DFT results

[DFT-r2SCAN] α-quartz silica, Re-for-Si substitution: distance from the Re atom to its nearest neighbour, O (charge +2) = 1.78 Å, displacement of the Re atom from the lattice site (charge +2) = 0.02 Å, distance from the Re atom to its nearest neighbour, O (charge +1) = 1.85 Å, displacement of the Re atom from the lattice site (charge +1) = 0.05 Å, distance from the Re atom to its nearest neighbour, O (charge 0) = 1.87 Å, displacement of the Re atom from the lattice site (charge 0) = 0.07 Å
[DFT-HSE06] Re on Mo's site beside O on S's site in free-standing monolayer 2H-MoS2 (remark: such sites, shapes and spins missed their lab check): distance from the Re atom to its nearest neighbour, O (charge 0) = 2.03 Å, Bader charge of the Re atom (charge 0) = 1.22 e, distance from the O atom to its nearest neighbour, Re (charge 0) = 2.03 Å, Bader charge of the O atom (charge 0) = -1.06 e, distance from the Re atom to its nearest neighbour, O (charge -1) = 2.03 Å, Bader charge of the Re atom (charge -1) = 1.24 e